Simulation summary

[HSE] TaRu2Ge [I4/mmm, No. 139], (100) surface, slab thickness = 6.2 Å: mean density of states in a window of roughly ±0.2 eV centred on EF = 0.675 states/eV per atom
[HSE] Co2Pt3Ni4 [C2/m, No. 12] (remark: doubtful: it includes the strain energy of another functional's geometry): ΔEf = -0.29 eV per atom
[r²SCAN] Ba3In2As4 [C2/m, No. 12], (110) surface, slab thickness = 12.5 Å: computed Eg = 0.91 eV
[HSE] MnAlSi [P4/nmm, No. 129], gallium dopant on an aluminum site, 1 of 8 replaced: mean density of states in a window of roughly ±0.4 eV centred on EF = 0.300 states/eV per atom, spin polarization ratio near the Fermi energy = -33.65 %, total spin moment per cell = 26.53 μB, highest spin moment of any atom = 3.614 μB
[TM] Cu3Au-type TaIr3, niobium dopant on a tantalum site, 1 of 8 replaced (remark: doubtful: it includes the strain energy of another functional's geometry): substitutional energy = 0.24 eV
[r²SCAN] MgPb3SnS5 [R3m, No. 160], (11-20) surface, slab thickness = 8.1 Å (remark: doubtful: the cells may differ in a second way, such as a distortion that only some of them made, so their differences needn't come from the stated change): electron affinity χ = 3.01 eV
[SevenNet-l3i5 (machine-learned potential)] Zr3Ge2SiN8 [Imm2], Nb substituting for Zr (6-fold site), 1 in 6: substitutional energy = 1.22 eV
[HSE] Rh4CuZnGa2 [P4/mmm, No. 123], indium dopant on a gallium site (site 2 of 2), 1 of 8 replaced: mean density of states in a window of roughly ±0.4 eV centred on EF = 0.355 states/eV per atom
[r2SCAN+D3(BJ)] HfTaSe3Te [P3m1, No. 156]: unit-cell edge length a = 3.668 Å, length of lattice vector c = 12.78 Å
[PBEsol+D3(BJ)] SiP (silicon monophosphide) [R3m, No. 160], 2D form, 1-layer: ionization potential = 6.05 eV
[HSE] NaIBr3 [P-1, No. 2] (remark: doubtful): average electron effective mass = 1.14 m_0
[MACE-MPA-0+D3(BJ) (machine-learned potential)] In3Ga4As7 [R3], neutral In interstitial, 28-atom cell, from the pure elements: E_f = 2.10 eV